| crystal | case | method | remark | nuclear quadrupole coupling constant C_Q of ¹⁷O [MHz] |
|---|---|---|---|---|
| amorphous InGaZnO4 of low density (5.24 g/cm³) | O atom (bonded to 1 In, 2 Ga and 1 Zn; to 2 Ga and 1 Zn without the defect; 2.51 Å from the defect) at interstitial H (charge -1; as H on metal; nearest metals Ga at 1.6 Å, Zn at 2.4 Å, Zn at 2.4 Å, Zn at 2.8 Å and In at 3.0 Å) | LAK on r2SCAN geometries | such values missed their lab check; a learned potential made the glass; usually not the lowest form at this charge; the sign means little, as η is near 1 | -2.60 |